- ordered Mg0.5Zn0.5Cl2, nanosheet: PET-OMat-S (machine-learned potential) formation enthalpy -1.7 eV atom⁻¹
- Nb3MoSe6Te2 (Pm, #6): rev-vdW-DF2 formation enthalpy -0.7 eV atom⁻¹
- AuNiSn2 (P-3m1, #164): GGA-PBE formation enthalpy -0.2 eV atom⁻¹
- PdIn3 (Pm-3m, #221): PET-OMat-S (machine-learned potential) formation enthalpy -0.1 eV atom⁻¹
- YScInN3 (Cmcm, #63): GGA-PBEsol formation enthalpy -1.2 eV atom⁻¹
- YScAl2N4 (C2/m, #12): DFT-LDA formation enthalpy -2.0 eV atom⁻¹
- Bi2TeO6 (R-3, #148): GGA-PBEsol formation enthalpy -1.2 eV atom⁻¹
- Hf8C3N3 (C2/m), C2/m order with 67% unlike pairs: GGA-PBEsol formation enthalpy -1.3 eV atom⁻¹